With MACE-MPA-0 (machine-learned potential), we obtain for a neutral vacancy on the S sublattice (site 2 of 2) in Pb4S3Se (R-3m) (vs. pure elements, 32 atoms/cell) a ΔE_f of 1.97 eV.

With DFT-PBEsol, we obtain for a neutral Al vacancy (9-fold site) in CaAu3Al7 (R-3c) (44-atom cell, from the pure elements) a ΔE_f of 2.15 eV.

Calculations on neutral antisite Pt on the Rh sublattice in Rh2Pt3 (I4/mmm) (45-atom simulation cell, Rh-rich chemical potentials) with DFT-HSE06 (remark: doubtful: it includes the strain energy of another functional's geometry) yield a ΔE_f of 0.00 eV.

Calculations on neutral antisite Cd on the Sn sublattice in Cd2SnO4 (C2/m) (vs. pure elements, 28 atoms/cell) with AM05 (remark: doubtful: it includes the strain energy of another functional's geometry) yield a ΔE_f of 4.88 eV.

With SCAN+rVV10, we obtain for neutral antisite Rh on the Zr sublattice in HfZrMoRh (F-43m) (vs. pure elements, 32 atoms/cell) (remark: doubtful: it includes the strain energy of another functional's geometry) a ΔE_f of 1.04 eV.

With DFT-PBEsol, we obtain for neutral antisite Pd on the Mg sublattice in Mg3Y3PdGa2 (P31m) (vs. pure elements, 27 atoms/cell) a ΔE_f of -0.31 eV.

With DFT-PBEsol, we obtain for a neutral Ru vacancy (next to 12 Ru) in Ru3Co (P-6m2) (36-atom cell, Co-rich) a ΔE_f of 2.93 eV.

With mBEEF, we obtain for a neutral vacancy on the O sublattice in Ba5Au2O8 (I4/mmm) (vs. pure elements, 30 atoms/cell) a ΔE_f of 2.60 eV.